Simulation summary

Formula & Symmetry & Method & Lowest Γ-point phonon frequency excluding acoustic modes (imaginary reported as negative) [cm^-1] \\
\hline
SrHfSb2Se2 & P4mm & PET-OMat-S (machine-learned potential) & -37.35 \\